Simulation summary

According to DFT-r2SCAN, an O atom (bonded to 2 In and 1 Ga; to 2 In, 1 Ga and 1 Zn without the defect; 3.87 Å from the defect) at interstitial H (charge -1; as H on metal; nearest metals Ga at 1.6 Å, In at 2.6 Å, Zn at 2.7 Å, In at 3.4 Å and Ga at 3.6 Å) in low-density amorphous structure of InGaZnO₄ at 4.75 grams per cubic centimetre (remark: such values missed their lab check; a learned potential made the glass; usually not the lowest form at this charge) has a quadrupole coupling C_Q of ¹⁷O of 4.46 MHz and a field-gradient asymmetry η of 0.39.